Computed values

Sr₀.₅Pb₀.₅Hf₀.₅Ge₀.₅O₃/NaTa₀.₇₅Nb₀.₂₅O₃ (substrate: SrTiO₃(001))
functional: a dielectric-dependent hybrid+SOC
remark: this method failed a lab check: barrier for electrons
conduction band lineup (NaTa₀.₇₅Nb₀.₂₅O₃ measured from Sr₀.₅Pb₀.₅Hf₀.₅Ge₀.₅O₃): -1.149 eV

AlAs₀.₃₁₂₅Sb₀.₆₈₇₅/GaAs₀.₇₅Sb₀.₂₅ (substrate: InP(001))
functional: HSE06+SOC
conduction band lineup (GaAs₀.₇₅Sb₀.₂₅ measured from AlAs₀.₃₁₂₅Sb₀.₆₈₇₅): -0.579 eV
valence band lineup (AlAs₀.₃₁₂₅Sb₀.₆₈₇₅ measured from GaAs₀.₇₅Sb₀.₂₅): -0.145 eV
computed bandgap of AlAs₀.₃₁₂₅Sb₀.₆₈₇₅: 1.324 eV
computed bandgap of GaAs₀.₇₅Sb₀.₂₅: 0.600 eV

In0.4375Al0.0625Ga0.5P/Al0.375Ga0.625As on GaAs(001)
functional: HSE06+SOC
conduction band lineup (Al₀.₃₇₅Ga₀.₆₂₅As measured from In₀.₄₃₇₅Al₀.₀₆₂₅Ga₀.₅P): 0.057 eV
valence band lineup (In₀.₄₃₇₅Al₀.₀₆₂₅Ga₀.₅P measured from Al₀.₃₇₅Ga₀.₆₂₅As): -0.303 eV
computed bandgap of In₀.₄₃₇₅Al₀.₀₆₂₅Ga₀.₅P: 2.058 eV
computed bandgap of Al₀.₃₇₅Ga₀.₆₂₅As: 1.812 eV

Hg₀.₀₆₂₅Cd₀.₇₅Mg₀.₁₈₇₅Se₀.₃₁₂₅Te₀.₆₈₇₅/Hg₀.₄₃₇₅Zn₀.₀₆₂₅Mg₀.₅Se₀.₃₁₂₅Te₀.₆₈₇₅ (substrate: MgS₀.₁₂₅Te₀.₈₇₅(001))
functional: HSE06+SOC
conduction band lineup (Hg₀.₄₃₇₅Zn₀.₀₆₂₅Mg₀.₅Se₀.₃₁₂₅Te₀.₆₈₇₅ measured from Hg₀.₀₆₂₅Cd₀.₇₅Mg₀.₁₈₇₅Se₀.₃₁₂₅Te₀.₆₈₇₅): -0.110 eV
valence band lineup (Hg₀.₀₆₂₅Cd₀.₇₅Mg₀.₁₈₇₅Se₀.₃₁₂₅Te₀.₆₈₇₅ measured from Hg₀.₄₃₇₅Zn₀.₀₆₂₅Mg₀.₅Se₀.₃₁₂₅Te₀.₆₈₇₅): 0.016 eV
computed bandgap of Hg₀.₀₆₂₅Cd₀.₇₅Mg₀.₁₈₇₅Se₀.₃₁₂₅Te₀.₆₈₇₅: 1.310 eV
computed bandgap of Hg₀.₄₃₇₅Zn₀.₀₆₂₅Mg₀.₅Se₀.₃₁₂₅Te₀.₆₈₇₅: 1.216 eV

In₀.₂₅Ga₀.₇₅As₀.₄₃₇₅P₀.₅₆₂₅/GaAs (substrate: GaAs(110))
functional: HSE06+SOC
conduction band lineup (GaAs measured from In₀.₂₅Ga₀.₇₅As₀.₄₃₇₅P₀.₅₆₂₅): -0.064 eV
valence band lineup (In₀.₂₅Ga₀.₇₅As₀.₄₃₇₅P₀.₅₆₂₅ measured from GaAs): -0.223 eV
computed bandgap of In₀.₂₅Ga₀.₇₅As₀.₄₃₇₅P₀.₅₆₂₅: 1.592 eV
computed bandgap of GaAs: 1.304 eV

Al0.25Ga0.75As0.8125P0.1875/In0.3125Al0.375Ga0.3125As0.8125P0.1875 on GaAs(110)
functional: HSE06+SOC
conduction band lineup (In₀.₃₁₂₅Al₀.₃₇₅Ga₀.₃₁₂₅As₀.₈₁₂₅P₀.₁₈₇₅ measured from Al₀.₂₅Ga₀.₇₅As₀.₈₁₂₅P₀.₁₈₇₅): -0.055 eV
valence band lineup (Al₀.₂₅Ga₀.₇₅As₀.₈₁₂₅P₀.₁₈₇₅ measured from In₀.₃₁₂₅Al₀.₃₇₅Ga₀.₃₁₂₅As₀.₈₁₂₅P₀.₁₈₇₅): -0.031 eV
computed bandgap of Al₀.₂₅Ga₀.₇₅As₀.₈₁₂₅P₀.₁₈₇₅: 1.742 eV
computed bandgap of In₀.₃₁₂₅Al₀.₃₇₅Ga₀.₃₁₂₅As₀.₈₁₂₅P₀.₁₈₇₅: 1.655 eV

Al0.125Ga0.875As0.4375Sb0.5625/In0.25Ga0.75As0.6875Sb0.3125 on InP(001)
functional: HSE06+SOC
conduction band lineup (In₀.₂₅Ga₀.₇₅As₀.₆₈₇₅Sb₀.₃₁₂₅ measured from Al₀.₁₂₅Ga₀.₈₇₅As₀.₄₃₇₅Sb₀.₅₆₂₅): -0.388 eV
valence band lineup (Al₀.₁₂₅Ga₀.₈₇₅As₀.₄₃₇₅Sb₀.₅₆₂₅ measured from In₀.₂₅Ga₀.₇₅As₀.₆₈₇₅Sb₀.₃₁₂₅): 0.076 eV
computed bandgap of Al₀.₁₂₅Ga₀.₈₇₅As₀.₄₃₇₅Sb₀.₅₆₂₅: 0.861 eV
computed bandgap of In₀.₂₅Ga₀.₇₅As₀.₆₈₇₅Sb₀.₃₁₂₅: 0.550 eV

Zn₀.₉₃₇₅Cd₀.₀₆₂₅Se₀.₈₁₂₅Te₀.₁₈₇₅/Hg₀.₀₆₂₅Zn₀.₉₃₇₅S₀.₅Se₀.₅ (substrate: ZnSe(001))
functional: HSE06+SOC
conduction band lineup (Hg₀.₀₆₂₅Zn₀.₉₃₇₅S₀.₅Se₀.₅ measured from Zn₀.₉₃₇₅Cd₀.₀₆₂₅Se₀.₈₁₂₅Te₀.₁₈₇₅): -0.059 eV
valence band lineup (Zn₀.₉₃₇₅Cd₀.₀₆₂₅Se₀.₈₁₂₅Te₀.₁₈₇₅ measured from Hg₀.₀₆₂₅Zn₀.₉₃₇₅S₀.₅Se₀.₅): 0.514 eV
computed bandgap of Zn₀.₉₃₇₅Cd₀.₀₆₂₅Se₀.₈₁₂₅Te₀.₁₈₇₅: 1.925 eV
computed bandgap of Hg₀.₀₆₂₅Zn₀.₉₃₇₅S₀.₅Se₀.₅: 2.380 eV

AlAs₀.₈₇₅Sb₀.₁₂₅/Si₀.₀₃₁₂₅Ge₀.₉₆₈₇₅ (substrate: Ge(110))
functional: HSE06+SOC
remark: this method failed a lab check: barrier for electrons
conduction band lineup (Si₀.₀₃₁₂₅Ge₀.₉₆₈₇₅ measured from AlAs₀.₈₇₅Sb₀.₁₂₅): 0.068 eV

In₀.₆₈₇₅Al₀.₃₁₂₅As/InAs₀.₆₈₇₅P₀.₃₁₂₅ (substrate: InP(001))
functional: HSE06+SOC
conduction band lineup (InAs₀.₆₈₇₅P₀.₃₁₂₅ measured from In₀.₆₈₇₅Al₀.₃₁₂₅As): -0.289 eV
valence band lineup (In₀.₆₈₇₅Al₀.₃₁₂₅As measured from InAs₀.₆₈₇₅P₀.₃₁₂₅): -0.083 eV
computed bandgap of In₀.₆₈₇₅Al₀.₃₁₂₅As: 1.003 eV
computed bandgap of InAs₀.₆₈₇₅P₀.₃₁₂₅: 0.631 eV

InSb/In₀.₆₈₇₅Ga₀.₃₁₂₅Sb (substrate: In₀.₆₈₇₅Ga₀.₃₁₂₅Sb(001))
functional: HSE06+SOC
conduction band lineup (In₀.₆₈₇₅Ga₀.₃₁₂₅Sb measured from InSb): -0.084 eV
valence band lineup (InSb measured from In₀.₆₈₇₅Ga₀.₃₁₂₅Sb): 0.071 eV
computed bandgap of InSb: 0.110 eV
computed bandgap of In₀.₆₈₇₅Ga₀.₃₁₂₅Sb: 0.096 eV

In₀.₁₂₅Ga₀.₈₇₅Sb/GaSb (substrate: GaSb(001))
functional: HSE06+SOC
conduction band lineup (GaSb measured from In₀.₁₂₅Ga₀.₈₇₅Sb): 0.085 eV
valence band lineup (In₀.₁₂₅Ga₀.₈₇₅Sb measured from GaSb): 0.052 eV
computed bandgap of In₀.₁₂₅Ga₀.₈₇₅Sb: 0.453 eV
computed bandgap of GaSb: 0.589 eV

GaSb/In0.5625Al0.4375As0.5625Sb0.4375 on GaSb(001)
functional: HSE06+SOC
conduction band lineup (In₀.₅₆₂₅Al₀.₄₃₇₅As₀.₅₆₂₅Sb₀.₄₃₇₅ measured from GaSb): -0.189 eV
valence band lineup (GaSb measured from In₀.₅₆₂₅Al₀.₄₃₇₅As₀.₅₆₂₅Sb₀.₄₃₇₅): 0.496 eV
computed bandgap of GaSb: 0.589 eV
computed bandgap of In₀.₅₆₂₅Al₀.₄₃₇₅As₀.₅₆₂₅Sb₀.₄₃₇₅: 0.896 eV

GaAs/Si₀.₀₃₁₂₅Ge₀.₉₆₈₇₅ (substrate: GaAs(110))
functional: HSE06+SOC
remark: this method failed a lab check: barrier for electrons
conduction band lineup (Si₀.₀₃₁₂₅Ge₀.₉₆₈₇₅ measured from GaAs): -0.017 eV

GaSb/In₀.₆₈₇₅Al₀.₃₁₂₅As (substrate: InAs(001))
functional: HSE06+SOC
conduction band lineup (In₀.₆₈₇₅Al₀.₃₁₂₅As measured from GaSb): -0.514 eV
valence band lineup (GaSb measured from In₀.₆₈₇₅Al₀.₃₁₂₅As): 0.652 eV
computed bandgap of GaSb: 0.610 eV
computed bandgap of In₀.₆₈₇₅Al₀.₃₁₂₅As: 0.749 eV

In₀.₃₁₂₅Al₀.₅₆₂₅Ga₀.₁₂₅As/InP (substrate: InP(001))
functional: HSE06+SOC
conduction band lineup (InP measured from In₀.₃₁₂₅Al₀.₅₆₂₅Ga₀.₁₂₅As): -0.315 eV
valence band lineup (In₀.₃₁₂₅Al₀.₅₆₂₅Ga₀.₁₂₅As measured from InP): 0.223 eV
computed bandgap of In₀.₃₁₂₅Al₀.₅₆₂₅Ga₀.₁₂₅As: 1.477 eV
computed bandgap of InP: 1.384 eV

Al₀.₁₂₅Ga₀.₈₇₅P/In₀.₀₆₂₅Al₀.₉₃₇₅P (substrate: Al₀.₁₂₅Ga₀.₈₇₅P(110))
functional: HSE06+SOC
conduction band lineup (In₀.₀₆₂₅Al₀.₉₃₇₅P measured from Al₀.₁₂₅Ga₀.₈₇₅P): -0.524 eV
valence band lineup (Al₀.₁₂₅Ga₀.₈₇₅P measured from In₀.₀₆₂₅Al₀.₉₃₇₅P): 0.407 eV
computed bandgap of Al₀.₁₂₅Ga₀.₈₇₅P: 2.235 eV
computed bandgap of In₀.₀₆₂₅Al₀.₉₃₇₅P: 2.118 eV

Cd₀.₀₆₂₅Mg₀.₉₃₇₅S₀.₁₈₇₅Se₀.₈₁₂₅/Hg₀.₅Cd₀.₅S (substrate: InP(001))
functional: HSE06+SOC
conduction band lineup (Hg₀.₅Cd₀.₅S measured from Cd₀.₀₆₂₅Mg₀.₉₃₇₅S₀.₁₈₇₅Se₀.₈₁₂₅): -1.687 eV
valence band lineup (Cd₀.₀₆₂₅Mg₀.₉₃₇₅S₀.₁₈₇₅Se₀.₈₁₂₅ measured from Hg₀.₅Cd₀.₅S): -0.585 eV
computed bandgap of Cd₀.₀₆₂₅Mg₀.₉₃₇₅S₀.₁₈₇₅Se₀.₈₁₂₅: 3.432 eV
computed bandgap of Hg₀.₅Cd₀.₅S: 1.161 eV

GaSb/Al₀.₁₈₇₅Ga₀.₈₁₂₅Sb (substrate: GaSb(110))
functional: HSE06+SOC
conduction band lineup (Al₀.₁₈₇₅Ga₀.₈₁₂₅Sb measured from GaSb): 0.133 eV
valence band lineup (GaSb measured from Al₀.₁₈₇₅Ga₀.₈₁₂₅Sb): 0.076 eV
computed bandgap of GaSb: 0.593 eV
computed bandgap of Al₀.₁₈₇₅Ga₀.₈₁₂₅Sb: 0.802 eV

InAs₀.₈₁₂₅Sb₀.₁₈₇₅/InAs (substrate: InAs₀.₈₁₂₅Sb₀.₁₈₇₅(001))
functional: HSE06+SOC
conduction band lineup (InAs measured from InAs₀.₈₁₂₅Sb₀.₁₈₇₅): -0.059 eV
valence band lineup (InAs₀.₈₁₂₅Sb₀.₁₈₇₅ measured from InAs): 0.119 eV
computed bandgap of InAs₀.₈₁₂₅Sb₀.₁₈₇₅: 0.109 eV
computed bandgap of InAs: 0.169 eV

La₀.₅Bi₀.₅ScO₃/K₀.₅Ag₀.₅TaO₃ (substrate: K₀.₅Ag₀.₅TaO₃(001))
functional: a dielectric-dependent hybrid+SOC
remark: this method failed a lab check: barrier for electrons
conduction band lineup (K₀.₅Ag₀.₅TaO₃ measured from La₀.₅Bi₀.₅ScO₃): -0.860 eV

In₀.₁₂₅Ga₀.₈₇₅Sb/InAs (substrate: GaSb(001))
functional: HSE06+SOC
conduction band lineup (InAs measured from In₀.₁₂₅Ga₀.₈₇₅Sb): -0.807 eV
valence band lineup (In₀.₁₂₅Ga₀.₈₇₅Sb measured from InAs): 0.616 eV
computed bandgap of In₀.₁₂₅Ga₀.₈₇₅Sb: 0.453 eV
computed bandgap of InAs: 0.263 eV

GaSb/AlSb (substrate: InAs(001))
functional: HSE06+SOC
conduction band lineup (AlSb measured from GaSb): 0.361 eV
valence band lineup (GaSb measured from AlSb): 0.449 eV
computed bandgap of GaSb: 0.610 eV
computed bandgap of AlSb: 1.419 eV
lab value: the interface of GaSb with AlSb: conduction band offset = 0.5 eV (in size, superlattice, photoemission), valence band offset = 0.4 eV (in size, superlattice, photoemission)

InAs₀.₃₇₅P₀.₆₂₅/InAs (substrate: GaP₀.₀₆₂₅Sb₀.₉₃₇₅(001))
functional: HSE06+SOC
conduction band lineup (InAs measured from InAs₀.₃₇₅P₀.₆₂₅): -0.288 eV
valence band lineup (InAs₀.₃₇₅P₀.₆₂₅ measured from InAs): -0.174 eV
computed bandgap of InAs₀.₃₇₅P₀.₆₂₅: 0.764 eV
computed bandgap of InAs: 0.302 eV